{"compound": "a-InGaZnO4 at a low density of 4.75 g/cm³", "system": "In atom (bonded to 5 O at 2.12 to 2.18 Å), quenched, defect-free, sample ID 3", "method": "LAK on r²SCAN geometries", "remark": "such values missed their lab check, which had only other elements; a learned potential made the glass", "¹¹⁵In quadrupolar coupling constant C_Q [MHz]": -38}